MoTl2Br4Cl2 (space group C2/m) | r2SCAN+U+rVV10 shifted to the HSE06 gap | refractive index at 589 nm (along b) 2.28 | refractive index at 589 nm (at 9° from c) 2.61 | refractive index at 589 nm (nearly perpendicular to the bc plane) 2.51
RhBa6S2I3 (space group C2/m) | r2SCAN+rVV10 | site moments (Rh) -0.09 μB
Tutton salt Rb2Mn(SO4)2·6H2O | r2SCAN+U | shear modulus 9.4 GPa | Young's modulus 25.1 GPa | Poisson ratio 0.33 | density 2.50 g/cm³ | hydrostatic bulk modulus 24.7 GPa | universal anisotropy index 0.64; vs experiment: density 2.459 g/cm³ (293 K)
InMnV6 (space group Pm-3) | r²SCAN | electrons per atom (filled shells, V 3d) 4.0 | band centre from the Fermi level (filled shells, V 3d) -1.58 eV | electrons per atom (filled shells, Mn 3d) 5.7 | band centre from the Fermi level (filled shells, Mn 3d) -2.67 eV | electrons per atom (filled shells, In 5s) 1.2 | band centre from the Fermi level (filled shells, In 5s) -6.96 eV